LDA gives a neutral lanthanum vacancy (V_{La}) in La2PbI2 (#166) (35-atom cell, from the pure elements) (remark: doubtful: it includes the strain energy of another functional's geometry) a ΔE_f of 4.38 eV. GGA-PBEsol gives a neutral oxygen vacancy (V_{O}) (site 5 of 7) in Mg2Zn5O7 (#8) (28-atom cell, from the pure elements) a ΔE_f of 3.82 eV. LDA gives a neutral tellurium-on-antimony antisite defect (Te_{Sb}) (site 2 of 4) in ordered Sn0.5Ge0.5Sb2Te4 (#6) (28-atom cell, from the pure elements) (remark: doubtful: it includes the strain energy of another functional's geometry) a ΔE_f of 0.80 eV. r2SCAN+SOC gives a neutral gallium vacancy (V_{Ga}) (next to 8 Ga, 2 Hf and 2 Sc) in ScHfGa6 (#123) (32-atom cell, from the pure elements) (remark: doubtful: it includes the strain energy of another functional's geometry) a ΔE_f of 0.41 eV. PET-OMAD-S (machine-learned potential) predicts that a neutral phosphorus vacancy (V_{P}) (site 2 of 2) in ZrP (#160) (28-atom cell, P-rich) has a ΔE_f of 3.52 eV. HSE predicts that a neutral arsenic-on-aluminum antisite defect (As_{Al}) (4-fold site) in ordered In1.5Al0.5NAs (#6) (32-atom cell, from the pure elements) (remark: doubtful: it includes the strain energy of another functional's geometry) has a ΔE_f of 2.34 eV. optB88-vdW gives a neutral vanadium-on-chromium antisite defect (14-fold site) in V2Cr3 (#139) (25-atom cell, V-rich) (remark: doubtful: it includes the strain energy of another functional's geometry) a ΔE_f of -0.06 eV. r2SCAN+D3(BJ)-ATM gives a neutral molybdenum-on-sodium antisite defect (Mo_{Na}) in Na2MoF6 (#162) (27-atom cell, from the pure elements) (remark: doubtful: it includes the strain energy of another functional's geometry) a ΔE_f of 3.38 eV. r2SCAN+D3(BJ) gives a neutral antimony vacancy (V_{Sb}) in SbSe (#12) (36-atom cell, Sb-rich) a ΔE_f of 0.64 eV. GGA-PBEsol predicts that a neutral scandium vacancy (V_{Sc}) (11-fold site) in Sc5Ge3 (#69) (32-atom cell, Ge-rich) has a ΔE_f of 0.93 eV. PET-OMAD-S (machine-learned potential) predicts that a neutral ruthenium-on-indium antisite defect (Ru_{In}) in RuIn2 (#123) (24-atom cell, In-rich) has a ΔE_f of 2.62 eV. GGA-PBEsol predicts that a neutral Nb-on-Rh antisite in NbRhCo2 (P4/mmm) (32-atom cell, from the pure elements) has a ΔE_f of 1.39 eV.